Simulation summary

r2SCAN+rVV10 gives rhombohedral Sb2Te3 (diantimony tritelluride) (R-3m) (tetradymite structure, uniaxial tensile stress along [10-10]) (remark: past the first instability in r2SCAN+rVV10) a frequency of the softest non-translational phonon mode in a small supercell under 7.5% tensile strain (negative values denote imaginary modes) of -1.20 THz, a frequency of the softest non-translational phonon mode in a small supercell under 10% tensile strain (negative values denote imaginary modes) of -1.70 THz, a frequency of the softest non-translational phonon mode in a small supercell under 12.5% tensile strain (negative values denote imaginary modes) of -2.24 THz and a frequency of the softest non-translational phonon mode in a small supercell under 22.5% tensile strain (negative values denote imaginary modes) of -2.41 THz.
DD-RSH-CAM gives the Pb_Al defect in cubic ordered AlSb0.125As0.875 (F-43m) (ordered-alloy host, Wyckoff position 16e, coordinated by 4 As atoms (mean bond length 2.48 Å)) (remark: this method missed its lab check) a highest stable charge state of 1 e.
transition-state theory on r2SCAN+rVV10 predicts that the reaction Si3H8(g) → SiH(SiH3)2* + H* (dissociative adsorption; SiH(SiH3)2 goes to the Si adatom and H to the Si rest atom) at an adatom and the nearest rest atom (bare Si and bare Si) on clean Si(111)-2×2 with adatoms (A_cell = 1.54 nm²) (remark: this method missed its lab check on barriers) has a log_10 k(800 °C) for barrier crossing by the adsorbed reactant (k in s⁻¹) of 9.4 and a log_10 k(1000 °C) for barrier crossing by the adsorbed reactant (k in s⁻¹) of 9.8.
HSE06 predicts that V_O–Zr_Hf in monoclinic hafnium(IV) oxide (P2_1/c) (charge +1, spin 1/2, on the O site with 3 Hf at a mean 2.08 Å, about C1 symmetry, nucleus: Hf with 7 O at 2.05 to 2.25 Å, 3.4 Å from the atom with the most spin) (remark: the isotropic part lacks core polarization) has a smallest-magnitude principal value of the ¹⁷⁷Hf hyperfine tensor of 13.3 MHz, a principal component of A(¹⁷⁷Hf) with the second-largest magnitude of 13.8 MHz and a principal component of A(¹⁷⁷Hf) with the largest absolute value of 14.7 MHz.
r2SCAN+rVV10 with HSE06 band edges gives the Ag_i defect in cubic ordered Mg0.75Cd0.25Te (P-43m) (ordered alloy) (remark: a lower state may be missing; the guest may have taken a host atom's site) a lowest stable defect charge state of -1 e.
LC-ωPBE-D3(BJ)/SMD//B3LYP-D4 with no outer waters gives the aqueous conversion of [RuO(C3H2O4)(H2O)3] (octahedral, triplet, ligand bound by 2 carboxyl O) to [Ru(C3H2O4)(OH)2(H2O)] (trigonal bipyramidal, singlet, ligand bound by 2 carboxyl O) (balanced by liquid water; ligand, in any protonation state: malonate) (remark: not checked against measurements) a Gibbs energy change under standard-state conditions at 25 °C of 25.9 kJ mol⁻¹.
RPBE//rev-vdW-DF2 predicts that the reaction MoCp2Cl2(g) + 5/4 HCOOH(g) → Mo(s) + 7/4 CpH(g) + 5/2 CO(g) + 2 HCl(g) (remark: this method missed its lab check, putting depositions too far uphill) has a ΔE_el for the reaction of 2.94 eV, a reaction free energy at 200 °C with each gas at 1 bar of -0.52 eV, a reaction free energy at 300 °C with each gas at 1 bar of -1.15 eV and a reaction free energy at 400 °C with each gas at 1 bar of -1.77 eV.
r2SCAN-D4/SMD//B3LYP-D4 predicts that the edge-site SiF2-Si bond of a Si10 cluster model of H-terminated Si(100), oxidized in water by a H2O2 + HF mixture (3 extra explicit H2O, preassociated etchant at 1 mol/L, multistep oxidation) (remark: this method missed its lab check; in ωB97M-V/SMD it lies below a neighboring minimum, so is no barrier from that side) has a free energy of TS1 (Si–O formation with H transfer) relative to the isolated reactants at 25 °C of 31.8 kJ mol⁻¹.
PBEsol gives the Zn_i defect in α-calcium difluoride (in the lowest-energy configuration along its migration path) (remark: not checked against measurements) a relaxation volume ΔV_rel of the 0 charge state of 21.6 Å3.
LAK on r2SCAN geometries gives a Ga atom (bonded to 4 O; to 5 O without the defect; 2.16 Å from the defect) at an O vacancy (charge 0; the missing O was bonded to 3 Ga; nearest metals Ga at 1.4 Å, Ga at 2.2 Å, Ga at 2.8 Å, Zn at 3.3 Å and Ga at 3.3 Å) in a-Ga-Zn-O (cation ratio Ga:Zn = 2:1) (remark: such values missed their lab check; a learned potential made the glass) a ⁷¹Ga quadrupolar coupling constant C_Q of 9.2 MHz.
LC-ωPBE-D3(BJ)/SMD//B3LYP-D4 gives the aqueous cleavage of the Si-O bond of Si(CF3)(OH)2-OSiH3 (a cluster model of a low-k film or a silane's monolayer) by F⁻ (3 additional explicit H₂O, etchant at 1 mol L⁻¹, associative reaction path) (remark: this method missed its lab check) a Gibbs free energy of the reactant complex relative to the separated reactants at 25 °C of 10.9 kJ mol⁻¹, a G_rel of the 1st TS (forming Si–F bond, 25 °C, zero at separated reactants) of 27.5 kJ mol⁻¹, a G_rel of the intermediate (adduct, 25 °C, separated reactants as reference) of -11.2 kJ mol⁻¹, a ΔG of TS2 vs. separated reactants (Si–O cleavage, 25 °C) of 69.9 kJ mol⁻¹ and a ΔG_PC relative to isolated reactants (T = 25 °C) of 2.7 kJ mol⁻¹.
rev-vdW-DF2 gives the band of the Ga-Cl stretch of Cl bonded to Ga (one mode per cell) at the reacting site after the step MoO2Cl2 → MoO2Cl* + Cl* on pristine GaAs(110) (1.4 nm² per periodic cell) (remark: the product may have lower forms) a harmonic frequency ω of 348 cm^-1.
LDA gives polar orthorhombic (Pca21) HfO2 with Al on 3.12% of the cation sites and P on 3.12% of the cation sites (stress-free, one quasi-random Hf30AlPO64 cell, single domain, axis 1 the long one and 3 along the polarization as counted from fluorite) (remark: not checked against measurements; a more distorted form of the stress-free polar phase is lower) an elastic constant C44 of 83 GPa, an elastic constant C55 of 84 GPa and an elastic constant C66 of 121 GPa.
HSE06 on r2SCAN geometries predicts that an O atom (bonded to 3 In; 3.82 Å from the defect) at an O vacancy holding one H (charge +1; as H on metal; the missing O was bonded to 1 In and 2 Ga; nearest metals Ga at 1.6 Å, In at 2.1 Å, Ga at 2.1 Å, In at 3.5 Å and Ga at 3.7 Å) in amorphous In-Ga oxide (In:Ga = 1:1) (remark: such values missed their lab check; a learned potential made the glass) has a ¹⁷O QCC (C_Q) of 5.34 MHz.
optB88-vdW//rev-vdW-DF2 predicts that H loss from Si3H8* to give SiH3SiHSiH3* and H* on the Si-terminated (110) facet of Mo3Si already carrying 17.0 O adatoms per nm² (slab cell with a surface area of 1.35 nm²) (remark: the same calculation in rev-vdW-DF2 missed its lab check on clean surfaces' barriers; the layer has a lower arrangement that the search missed; the saddle has no imaginary mode on a rigid slab; the surface itself rearranges; counts from the reactant's rearranged layer; the top may be too high, as its layer is in a higher form than the reactant's; the search may have missed a lower arrangement of the layer; may include a further rebuilding of the surface) has an apparent activation energy relative to the gas-phase reactant of 0.67 eV.
r2SCAN molecular dynamics gives the recoil ejection of SiCl2 from the surface of rearranged form of amorphous SiO2 with OH, then modified (added HCl: 4.1 per nm²) (kick along the outward normal to the group SiCl2 as a whole, which has 2 Si-O bonds to the surface and whose Si lies 2.29 Å below the highest atom, 1.45 nm² cell at 0 K, one trajectory after a recoil of 24.4 eV, the departing fragment being the kicked atoms with any ligands that hung on them, less any that have broken away) (remark: a learned potential made the glass) a magnetic moment within the departing fragment's atomic spheres at 76.45 fs of 0.31 Bohr magnetons, a magnetic moment within the departing fragment's atomic spheres at 91.45 fs of 0.00 Bohr magnetons and a magnetic moment within the departing fragment's atomic spheres at 107.95 fs of 0.00 Bohr magnetons.
PBEsol on HSE06 geometries gives S_Ge–Al_Ge in diamond-cubic germanium (Fd-3m) (at the measured lattice, charge 0, spin 1/2, about C3v symmetry, nucleus: Ge with 4 Ge at 2.45 Å, 7.92 Å from the atom with the most spin, mean of 6 alike) (remark: the cell is far too small for this state; sensitive to the k-mesh) a spin density integrated over the atom's Voronoi cell of 0.009 electrons.
HSE06 on r2SCAN geometries predicts that an In atom (bonded to 5 O; 3.99 Å from the defect) at an O vacancy (charge +2; the missing O was bonded to 2 Ga; nearest metals Ga at 1.9 Å, Ga at 2.7 Å, Ga at 2.8 Å, In at 2.8 Å and Ga at 3.1 Å) in a-In-Ga-O (cation ratio In:Ga = 1:2) (remark: such values missed their lab check, which had only other elements; a learned potential made the glass) has a nuclear quadrupole interaction constant C_Q(¹¹⁵In) of -248 MHz.
r2SCAN+rVV10 on rev-vdW-DF2 geometries predicts that an ordered monolayer of the thiol C6H5F9S (R-SH → RS* + H*, R = 1H,1H,2H,2H-perfluorohexyl, H* on a surface anion) on adsorbate-free AlN(10-10) (molecular coverage 2.59 nm⁻², 2 per periodic cell) (remark: not checked against measurements) has an average reaction energy per adsorbate (uncoated surface and gas as reference, negative = favourable) of -3.75 eV.
r2SCAN predicts that C on B's site next to C on B's site in BN (F-43m) (in its lowest form at each charge) (remark: not checked against measurements) has an ε(+1/0) − E_v of 3.51 eV, a pressure coefficient of the energy separation from the VBM up to the (+1/0) level of 16 meV/GPa and a pressure coefficient of the depth of the (+1/0) charge transition level below the conduction band edge of -13 meV/GPa.
B2GP-PLYP-D3(BJ)//ωB97X-D3(BJ) gives gaseous WCl4(OiPr)2 (name: tetrachlorodiisopropoxotungsten) (remark: not checked against measurements; the ion is at best metastable) an adiabatic ionization energy of 9.11 eV.
PBEsol on r2SCAN geometries gives lanthanum impurity atoms dissolved in cubic HfN (hafnium(III) nitride) (Fm-3m) (element-rich limits at μ_i = μ_i(pure element) or where a vacancy formation energy reaches zero, other compounds neglected) (remark: the same calculation in r2SCAN missed its lab check) a Q (V_Hf mechanism, equilibrium, Hf-rich, from the most stable site) of 6.48 eV and an equilibrium E_a for Hf-vacancy-assisted diffusion from the ground-state site, N-rich of 4.59 eV.
r2SCAN on HSE06 geometries predicts that Mg_Si–Be_Si in 4H-carborundum (P6_3mc) (4H polytype, charge 0, spin 1, on the hexagonal site of Si and the hexagonal site of Si, about C1 symmetry, nucleus: C with 4 Si at 1.88 to 1.90 Å, 2.91 Å from the atom with the most spin) (remark: may be spin-contaminated) has a spin density integrated over the atom's Voronoi cell of 0.090 electrons.
r2SCAN on HSE06 geometries predicts that F_i–Li_Zn in monoclinic InGaZnO4 (indium gallium zinc oxide) (P2/m) (Ga and Zn ordered in rows, charge -1, spin 1/2, about C1 symmetry, nucleus: Ga with 1 F at 1.87 Å and 5 O at 1.90 to 2.14 Å, 2.14 Å from the atom with the most spin) has a nuclear quadrupole coupling constant (NQCC) of gallium-69 of -24.3 MHz and a spin density integrated over the atom's Voronoi cell of -0.004 electrons.
RPBE//rev-vdW-DF2 gives CH2CCH2 adsorbed on Si-terminated NiSi2(111) precovered with 15.6 Ni per nm² (slab cell with a surface area of 1.15 nm²) (remark: the same calculation in rev-vdW-DF2 missed its lab check on clean surfaces) an adsorbate binding energy (negative = attractive) of -0.53 eV and a change in adsorption energy relative to the clean surface (positive = weaker binding) of 0.65 eV.
PBEsol on rescaled r2SCAN geometries gives Cl at a vacancy trap on the Ru sublattice of tetragonal RuO2 (ruthenia) (P4_2/mnm) (chlorine absorbed from gaseous Cl2 at a site bordered by 1 O, counting the cost of creating the vacancy by moving one Ru to its elemental phase) (remark: not checked against measurements; run without spin, though r2SCAN would give the crystal moments) an E_sol (no ZPE) of 4.81 eV and a ΔE_sol (with r2SCAN ZPE correction) of 4.85 eV.
optB86b-vdW on r2SCAN geometries predicts that Fe interstitial migration in hexagonal Ti (titanium) (P6_3/mmc) (remark: not checked against measurements; activation energies built on it missed their lab check) has an E_m along [001] of 0.12 eV and an upper bound on the migration barrier for three-dimensional diffusion of 0.37 eV.
r2SCAN+rVV10 gives a free-standing (010) film of 6 cation layers cut from polar orthorhombic (Pca21) HfO2 (polar axis c, 2×1 cell, bare, doped with 2 Y for Hf and 1 O vacancy per 53 Å² cell, dopants in the middle layers) (remark: not checked against measurements; includes the doped film's leaving its phase) a dopant-induced mean bond-vector change of cation layer 1 (layers counted from the face with the higher vacuum level prior to doping) of 0.11 Å, a dopant-induced mean bond-vector change of cation layer 2 (layers counted from the face with the higher vacuum level prior to doping) of 0.35 Å, a dopant-induced mean bond-vector change of cation layer 3 (layers counted from the face with the higher vacuum level prior to doping) of 0.57 Å, a dopant-induced mean bond-vector change of cation layer 4 (layers counted from the face with the higher vacuum level prior to doping) of 0.45 Å, a dopant-induced mean bond-vector change of cation layer 5 (layers counted from the face with the higher vacuum level prior to doping) of 0.45 Å and a dopant-induced mean bond-vector change of cation layer 6 (layers counted from the face with the higher vacuum level prior to doping) of 0.27 Å.
TASK on r2SCAN geometries gives tantalum-doped cubic SrTiO3 (space group Pm-3m), 3.7% Ti-site substitution, 6.2×10²⁰ cm⁻³ (periodic dopants in charge state q = 0, undoped lattice parameters from r2SCAN, w/o SOC) (remark: not checked against measurements; forms that distort the whole host were lower) an electron–dopant scattering potential (rms matrix element × cell volume) for states 0.54 Å⁻¹ apart and 0.04 eV from the band edge of 5 eV Å³.
HSE06 on r2SCAN geometries predicts that an In atom (neighbours O at 2.11, 2.12, 2.17, 2.24 and 2.44 Å; nearest metal Ga at 3.10 Å; 2.47 Å from the defect) at an O vacancy with one H 3.4 Å away (charge 0; as H on metal; the missing O was bonded to 1 In, 2 Ga and 1 Zn; the metals nearest to the vacant site are In at 1.8 Å, Zn at 2.0 Å, Ga at 2.5 Å, Ga at 3.2 Å and Ga at 3.3 Å) in a-InGaZnO (In:Ga:Zn = 1:2:1) (remark: not checked against measurements; a learned potential made the glass; this method's Ga and In couplings were 30 to 70% too small in two measured radicals; the isotropic part lacks core polarization; this form is never the stable one in HSE06) has an isotropic hyperfine constant A_iso of ¹¹⁵In of 41.4 MHz, a ¹¹⁵In HFCC (smallest-magnitude principal component) of 40.1 MHz, a second-strongest principal hyperfine coupling to the indium-115 nucleus of 40.3 MHz and a principal hyperfine parameter A_ii of ¹¹⁵In (largest in magnitude) of 44.0 MHz.
LAK ΔSCF on r2SCAN geometries gives the O atom (of those within 4 Å) whose 1s level changes most at an O vacancy (charge +2) in a-InGaZnO (In:Ga:Zn = 1:1:2) (remark: not checked against measurements; a learned potential made the glass; without the cell's charged background, about 0.2 eV higher per unit of positive charge; some sites aren't minima in HSE06; most sites include a lasting rearrangement of the glass) an average O 1s binding energy shift of 35 sites with respect to the O average in the defect-free film of 0.34 eV, a lowest of 35 site-resolved oxygen 1s binding-energy shifts, with the oxygen mean in the defect-free film taken as zero of -0.95 eV, an O 1s core-level binding energy shift relative to the O average in the defect-free film (maximum over 35 sites) of 1.11 eV, a ΔBE(O 1s) vs. the defect-free film's O mean, avg. of the 3 sites bonded to 1 Ga + 2 Zn of 0.18 eV, a ΔBE(O 1s) vs. the defect-free film's O mean, avg. of the 5 sites bonded to 1 Ga + 3 Zn of 0.74 eV and a ΔBE(O 1s) vs. the defect-free film's O mean, avg. of the 3 sites bonded to 2 In + 2 Zn of 0.35 eV.
PBE0-D3(BJ)//ωB97X-D3(BJ) predicts that the product complex of the gas-phase protolysis MgCp2 + HI → MgCpI + CpH (singlet state) (remark: not checked against measurements) has an enthalpy at 298 K with respect to the infinitely separated reactants of -86.6 kJ mol⁻¹.